Calculated properties

tetragonal ZrCdGa2 (P4/mmm)
functional: MS-PBEl
E_f: -0.44 eV per atom

trigonal SrMgRh2Ge2 (P-3m1)
functional: r2SCAN
calculated energy gap: 0.00 eV

triclinic Mg4Cd2Te5Se (P1)
functional: PBEsol+D3
remark: doubtful: it includes the strain energy of another functional's geometry
E_mix (ref. Mg2CdTe3 and Mg2CdSe3, both Cc): 11.97 meV/atom

monoclinic MgPbSn2Te4 (P2/m)
functional: PBEsol
Voigt–Reuss–Hill shear modulus: 25.50 GPa
Hill Young's modulus E_H: 64.76 GPa
Hill-averaged Poisson ratio: 0.270
longitudinal acoustic velocity (polycrystalline average): 3.486 km/s
shear sound speed (polycrystalline): 1.958 km/s
elastic-constant Debye temperature T_D: 207.5 K

hexagonal Co6ZnGaSn4 (P6/mmm)
functional: GAM
density of states within about 0.4 eV of the Fermi energy: 1.087 states/eV per atom
spin polarisation near the Fermi level: -72.32 %
maximum local spin moment: 1.431 μ_B

cubic HfFeCoGa (F-43m)
functional: PET-OMat-S (machine-learned potential)
lowest zone-center optical phonon frequency (negative if imaginary): 184.7 cm^-1

triclinic HfZrTiTeS5 (P1)
functional: r2SCAN
remark: doubtful: it includes the strain energy of another functional's geometry
E_f: -1.57 eV per atom

tetragonal HfPd2Ni (I4/mmm)
functional: HISS
atomic volume: 14.9 A^3/atom